Simulation summary

| Formula | Symmetry | Functional | Remark | Formation energy from the elements [eV atom⁻¹] | measured |
|---|---|---|---|---|---|
| NaN3 | I4/mcm | LDA | doubtful: it includes the strain energy of another functional's geometry | -0.31 | NaN3 (R-3m): formation enthalpy 0.0562 eV/atom (298.15 K) |
| IrCuPt4 | I422 | rSCAN | doubtful: it includes the strain energy of another functional's geometry | 0.25 | - |
| Na<sub>6</sub>OTe<sub>2</sub> | #164 | PBEsol+D3(BJ) | doubtful: it includes the strain energy of another functional's geometry | -1.06 | - |
| CuYS<sub>2</sub> | #113 | HSE06 | - | -1.59 | - |
| CaMgK2I6 | Pm | LDA | doubtful: it includes the strain energy of another functional's geometry | -1.70 | - |
| Cu<sub>4</sub>BaAs<sub>2</sub> | #65 | MACE-MPA-0 (machine-learned potential) | - | -0.36 | - |
| SrAs<sub>2</sub> | #11 | r2SCAN | - | -0.91 | - |
| cadmium cyanamide (CdCN<sub>2</sub>) | #166 | optB88-vdW | doubtful: it includes the strain energy of another functional's geometry | -0.06 | - |
| PtCaP | #194 | revTPSS | doubtful: it includes the strain energy of another functional's geometry | -1.05 | - |
| cerium oxytelluride (Ce<sub>2</sub>O<sub>2</sub>Te) | #164 | TM | - | -2.87 | - |
| ZrAg5Ga | P4/mmm | SevenNet-0 (machine-learned potential) | - | 0.02 | - |
| Al<sub>2</sub>ZnSiN<sub>4</sub> | #121 | HSE06 | - | -1.18 | - |